DFT results

orthorhombic HCoSe₂ (space group Cmcm) by GGA-PBEsol => volume per atom 16.1 A^3/atom
rhombohedral NaPF₄ (space group R3̄m) by r²SCAN => volume per atom 11.8 A^3/atom